With r²SCAN, we obtain for Ag₄P₁₂Zn (P2₁) a density of 4.46 g/cm³ and a cohesive energy of 3.23 eV/atom.

Calculations on SrSc2Se4 (Pnma) with r2SCAN+rVV10 yield a bulk modulus of 65 GPa.

Calculations on WN₂ (tungsten dinitride) (P6̄m2) (temperature: 300) with r²SCAN yield a lattice thermal conductivity in its best direction at 300 K by the Boltzmann equation in r2SCAN of 308.78 W/(m K), a mean lattice thermal conductivity with one isotope of each element at 300 K by the Boltzmann equation in r2SCAN of 475.45 W/(m K), a share of the heat-carrying phonons' scattering that is by four-phonon collisions at 300 K by the Boltzmann equation in r2SCAN of 2.0 %, a free path beyond which half of the heat is carried at 300 K by the Boltzmann equation in r2SCAN of 461.2 nm, a lattice thermal conductivity along a at 300 K by the Boltzmann equation in r2SCAN of 268.40 W/(m K) and a lattice thermal conductivity along b at 300 K by the Boltzmann equation in r2SCAN of 268.40 W/(m K).

With phonons at Γ and the response to a field (r2SCAN+rVV10), we obtain for As₂Mg₂Se₃Te₂ (P3̄m1) (temperature: 600, bands: hse06, carriers: electrons, doping: 19) a static permittivity, as AMSET was given it of 76.0 and a polar phonon's effective energy of 25 meV.

Calculations on the Hf₇N₁₆Sc₈Zn(101̄4) surface (R3̄m) with r²SCAN yield a surface energy of 1.53 J/m2.

With r²SCAN, we obtain for AlBeRhSe₄ (Imma) a magnetic moment of 0.00 μB/atom.

Calculations on HgTe₆ (C2) with r2SCAN+rVV10 yield a lattice thermal conductivity along a at 300 K by the Boltzmann equation in r2SCAN of 0.55 W/(m K), a lattice thermal conductivity along b at 300 K by the Boltzmann equation in r2SCAN of 0.57 W/(m K), a lattice thermal conductivity along c at 300 K by the Boltzmann equation in r2SCAN of 0.69 W/(m K), a free path beyond which half of the heat is carried at 300 K by the Boltzmann equation in r2SCAN of 23.0 nm, a mean lattice thermal conductivity with one isotope of each element at 300 K by the Boltzmann equation in r2SCAN of 0.60 W/(m K) and a share of the heat-carrying phonons' scattering that is by four-phonon collisions at 300 K by the Boltzmann equation in r2SCAN of 18.8 %.

With PBEsol, we obtain for Zr2Nb2In (P4/nmm) a bulk modulus of 125 GPa.

Calculations on LaSe₂Th (P4/mmm) with PBEsol yield a density of 8.40 g/cm³, an energy above competing phases of 15 meV/atom and a states at Fermi level of 0.66 per eV per atom.

With r2SCAN+rVV10, we obtain for the NiSc₂Tc(311) surface (Fm3̄m) (treated as non-magnetic) a surface energy of 1.94 J/m2.

With r2SCAN+rVV10, we obtain for Be2PH (P21/m) a formation energy of -0.16 eV/atom.

With r²SCAN, we obtain for Ag₂AsHgP (Cmc2₁) a formation energy of 0.04 eV/atom.